Computed values

Task: estimate the DFT-r2SCAN result for C on O's site next to Zr on Si's site in alpha-quartz SiO2 (space group P3221) (charge +2).
Answer: Bader charge of Si (one atom 3.4 Å from the defect's centre) 3.22 e, Bader charge of Si (one atom 3.5 Å from the defect's centre) 3.22 e, Bader charge of O (one atom 3.8 Å from the defect's centre) -1.60 e, Bader charge of O (one atom 3.9 Å from the defect's centre) -1.61 e, Bader charge of Si (one atom 4.2 Å from the defect's centre) 3.21 e and Bader charge of Si (one atom 4.3 Å from the defect's centre) 3.23 e

Q: What does r2SCAN on r2SCAN+rVV10 geometries give for a Si atom (in C3H9Si; bonded to 3 C, and to Si of the surface) of reacted SiMe3(NHSiMe3) (split into C3H9Si (on Si) and C3H10NSi (on Si)) on bare Si(100), with buckled dimers (p(2×2)) (coverage 0.85 per nm²) (remark: other products may be lower)?
A: The Bader charge of Si (ground state) is 2.34 e, the Bader charge of Si (with the core hole, counting its charge) is 0.97 e and the adsorbate's gain of Bader electrons with the core hole (which overstates the charge transfer) is 1.01.